{"formula": "amorphous SiO2 with a surface OH density of 4.1 nm⁻²", "case": "surface O atom (bonded to Si, and to Al of the adsorbate; level with the adsorbate-free surface's top heavy atom; one of 2 alike) beside the adsorbed product of the step O-H* + O-AlMe2* → (O)2AlMe* + CH4 (earlier: AlMe3 monomer binds at O-H and loses Me as CH4), θ = 0.69 nm⁻²", "xc": "PBEsol ΔSCF on r2SCAN+rVV10 geometries", "remark": "its lab check passed, but had no case like this; one small patch, and a learned potential made the glass; the surface is metastable, as it has a lower form; the product may have lower forms", "O 1s binding energy (referenced to the vacuum level of the adsorbate-free surface, calibrated to one measured line) [eV]": 537.73, "ΔBE(O 1s) vs. the substrate peak [eV]": -0.43}